Computed values

Pb_Ta in B-tantalum pentoxide (space group C2/c) was studied in r²SCAN with HSE06 band edges (remark: this method missed its lab check), where its highest stable charge equals 1 e and its lowest stable charge equals -3 e.
A full inhibitor layer of trimethoxy(phenyl)silane (bound by SiPh(OMe)3 + H* → SiC8H11O2* + CH4O) on methylated amorphous SiO2 (a model of SiOCH), with 2.8 Si-CH3 and 1.4 OH per nm² (1.45 nm² cell, 0.7 molecules per nm²) was studied in r²SCAN+rVV10 (remark: another form might fill its gaps; one patch of a glass that a learned potential made; the slab may have a lower form; this layer may not form), where its mean length of the Si-O bonds to the surface equals 1.62 Å, its mean Bader charge of a molecule's largest adsorbed fragment equals 0.86 e and its change in the cell's dipole moment from the uninhibited surface (positive if its positive end points outward) equals 0.20 e Å.
An O atom (bonded to C and Hf, and to Hf of the surface) of intact adsorbed Hf(MeCp)2Me(OMe) on OH-terminated m-HfO₂(-111) (terminal OH: 2.3 nm⁻², bridging OH: 2.3 nm⁻²) (adsorbed at a surface density of 0.76 × 10¹⁴ per cm²) was studied in r²SCAN+rVV10, where its bond length O-C equals 1.42 Å, its bond length O-Hf equals 2.21 Å, its bond length O-Hf (to the surface) equals 2.14 Å and its height above the adsorbate-free surface's top heavy atom equals 0.6 Å.
A Ge_Al-Hᵢ pair in α-alumina (charge -1, spin 1/2, about C3 symmetry, nucleus: Ge with 1 H at 1.48 Å and 3 O at 1.95 Å, part of the defect and with the most spin) was studied in HSE06 hybrid DFT (remark: the isotropic part lacks core polarization), where its principal ⁷³Ge hyperfine value (smallest in size) equals -1164 MHz, its principal ⁷³Ge hyperfine value (middle in size) equals -1164 MHz and its principal ⁷³Ge hyperfine value (largest in size) equals -1214 MHz.
Within r²SCAN+rVV10//rev-vdW-DF2, the reaction cyclo[CH(SiH3)CHCHCHCH]* → (Cp)* + SiH3* on Ni-terminated δ-Ni2Si(100) (axes b < a < c) (remark: not checked against measurements) is found to have a reaction energy (each species adsorbed separately) of -0.36 eV.
Al(CH3CH(CH2)CH3)2Cp adsorbed on Al/Co-terminated CoAl(110) was studied in optB88-vdW//rev-vdW-DF2 (remark: the same calculation in rev-vdW-DF2 missed its lab check on binding energies), where its harmonic free energy of adsorption at 10 Pa (200 °C) equals -1.24 eV, its harmonic free energy of adsorption at 10 Pa (300 °C) equals -0.89 eV and its harmonic free energy of adsorption at 10 Pa (400 °C) equals -0.55 eV.
Within scalar-relativistic r²SCAN, a free pair of neutral cobalt and xenon atoms (lowest-energy state found, separate α and β spatial orbitals) is found to have an expectation value of S² (0.3 Å apart) of 0.76, an expectation value of S² (0.35 Å apart) of 0.75, an expectation value of S² (0.4 Å apart) of 0.75, an expectation value of S² (0.45 Å apart) of 0.76, an expectation value of S² (0.5 Å apart) of 0.76 and an expectation value of S² (0.6 Å apart) of 0.76.
Within a collision-limit estimate on PBE0-D3(BJ), the gas-phase reaction Ir(thd)(chd) → Ir(chd) + thd (chd: 1,3-cyclohexadiene, thd: 2,2,6,6-tetramethyl-3,5-heptanedionato) (remark: not checked against measurements) is found to have a log10 of an upper bound on the high-pressure rate constant in s⁻¹ (200 °C) of -33.3, a log10 of an upper bound on the high-pressure rate constant in s⁻¹ (300 °C) of -23.6 and a log10 of an upper bound on the high-pressure rate constant in s⁻¹ (400 °C) of -16.8.
Within PW6B95-D3(BJ)//ωB97X-D3(BJ), the gas-phase reaction HfCl4 + cyclo[OSiH2OSiH2OSiH2] → Hf(OSiH2OSiH2OSiH2Cl)Cl3 (second reactant: a molecular model of a siloxane ring of three Si; surface modeled: silica) (remark: not checked against measurements) is found to have an activation enthalpy at 298 K (from separated reactants, singlet path) of 37.2 kJ/mol.
Within ωB97X-D3(BJ), the gas-phase transition state leading from IrCl(CO)₃ and Si₂H₆ to the oxidative-addition product Ir(SiH₃)₂Cl(CO)₃ (reaction path with 2S+1 = 1) is found to have a Si-Si distance (breaking bond) of 2.39 Å, a Si-Si Mayer bond order (breaking bond) of 0.93, a Ir-Si distance (shorter forming bond) of 2.89 Å, a Ir-Si Mayer bond order (shorter forming bond) of 0.14, a Ir-Si distance (longer forming bond) of 2.91 Å and a Ir-Si Mayer bond order (longer forming bond) of 0.11.
Within r²SCAN+rVV10, bis(ethylcyclopentadienyl)ruthenium adsorbed on a full inhibitor layer of methoxytrimethylsilane (bound by SiMe3(OMe) → SiC4H11O* + ½ H2; 2.5 per nm²), less one molecule per cell, on pristine Ru(0001) (1.57 nm² periodic slab model) (remark: not checked against measurements) is found to have a molecular adsorption energy (negative if bound) of -1.11 eV.
One impact of a neutral 25 eV Ar atom on dimerized Si(100) (2×1) with a single F chemisorbed on every dimer atom (incident along the normal, aimed at a point 0.1 Å from the middle of the widest gap between the top atoms, on a line that passes 1.89 Å from Si 1.2 Å below the top and 0.15 Å from Si 2.5 Å below the top, slab at 0 K, depths below the host's highest atom, negative above it) was studied in r²SCAN molecular dynamics (remark: the slab is thin for this impact; one trajectory, not a mean), where its depth of the projectile (at 1.2 fs) equals -3.39 Å, its depth of the projectile (at 7.1 fs) equals -2.74 Å, its depth of the projectile (at 13 fs) equals -2.09 Å, its depth of the projectile (at 18.9 fs) equals -1.44 Å, its depth of the projectile (at 24.9 fs) equals -0.79 Å and its depth of the projectile (at 31 fs) equals -0.14 Å.
Within ωB97M-V//ωB97X-D3(BJ), the gas-phase dissociation MoCl2(OEt)⁻ → MoCl(OEt) + Cl⁻ (remark: not checked against measurements) is found to have a dissociation energy at 0 K of 2.37 eV.
CH3C(CH3)O adsorbed on Ni(111) was studied in detailed balance with unit sticking on rev-vdW-DF2 (remark: this method missed its lab check on binding energies), where its log10 of the desorption rate constant in s⁻¹ (200 °C) equals 10.3, its log10 of the desorption rate constant in s⁻¹ (300 °C) equals 11.7 and its log10 of the desorption rate constant in s⁻¹ (400 °C) equals 12.6.
Within HSE06//r²SCAN+rVV10, the removal of one surface atom as PF3(g) on previously adsorbate-free (110) face of InP loaded with 6.1 HF per square nanometer (in-plane supercell area: 1.47 nm2) (remark: not checked against measurements; an upper bound) is found to have a removal energy (at the easiest site found, with any ligands taken from the surface) of 1.68 eV.
Ti(0001) slab was studied in r²SCAN+rVV10, where its work function equals 4.04 eV.
the gas-phase reaction Al(N(CH3)2)(CH3)2 → Al(CH3N)(CH3)2 + CH3 was studied in r²SCAN+rVV10//PBE0-D3(BJ) (remark: not checked against measurements), where its reaction enthalpy at 298 K equals 329.1 kJ/mol.
Within r2SCAN meta-GGA, symmetric [1-210] tilt GB on the (10-16) plane in hcp Re (remark: not checked against measurements; may depend on the cell's size) is found to have a work of separation to the crystal's plain, relaxed faces of 5.09 J/m².
gaseous Si(nPr)Cl3 (name: trichloro(propyl)silane) was studied in binary-encounter-Bethe (BEB) theory on Hartree-Fock orbitals with an ωB97M-V threshold (remark: not checked against measurements), where its peak total electron-impact ionization cross section equals 19.1 Å² and its electron energy at the peak of the ionization cross section equals 73 eV.
B on Si's site next to a vacancy of N in β-Si3N4 (space group P63/m) (charge +1, spin 1/2, on the N site with 3 Si at a mean 1.73 Å, about Cs symmetry, nucleus: N with 3 Si at 1.73 to 1.75 Å, 3.36 Å from the atom with the most spin, mean of 2 alike) was studied in HSE06 hybrid DFT (remark: this charge is never the stable one), where its principal ¹⁴N hyperfine value (smallest in size) equals 0.17 MHz, its principal ¹⁴N hyperfine value (middle in size) equals 0.18 MHz, its principal ¹⁴N hyperfine value (largest in size) equals 2.97 MHz and its core-polarization part of the isotropic ¹⁴N hyperfine coupling equals -0.79 MHz.
MoOCl₄ on clean NiAl(110) (1.08 intact molecules per nm²) was studied in rev-vdW-DF2 (remark: at best metastable, as a reacted form is lower in r2SCAN+rVV10), where its shortest bond from adsorbate Mo to surface Ni equals 2.56 Å.
the gas-phase dissociation Mo(C4H6)(CO)4 → Mo(CO)4 + 1,3-C4H6 (ligand: butadiene) was studied in B2GP-PLYP-D3(BJ)//ωB97X-D3(BJ) (remark: not checked against measurements), where its bond dissociation energy at 0 K equals 2.24 eV.
gaseous AlCl2(OH) (name: dichloro(hydroxo)aluminium) was studied in ωB97M-V//ωB97X-D3(BJ), where its Al 3s share of the extra electron's orbital in the relaxed anion equals 38 %, its Al 3p share of the extra electron's orbital in the relaxed anion equals 28 %, its Cl 3p share of the extra electron's orbital in the relaxed anion equals 16 %, its O 2p share of the extra electron's orbital in the relaxed anion equals 5 %, its share of the extra electron's orbital in the relaxed anion that lies outside the free atoms' occupied shells equals 11 % and its root-mean-square radius of the extra electron's orbital in the relaxed anion equals 2.0 Å.
ZrO₂ (Pca2₁) doped with Ce at 6.25% of the cation sublattice (uniform switching with polar-spacer interchange, (001) film, ε_biax = -1%, one quasirandom Zr₃₀Ce₂O₆₄ cell) was studied in r2SCAN meta-GGA (remark: the same calculation in r2SCAN+rVV10 missed its lab check; real films switch at far lower fields), where its intrinsic coercive field from the path's steepest slope (forward) equals 8.6 MV/cm and its intrinsic coercive field from the path's steepest slope (backward) equals 8.6 MV/cm.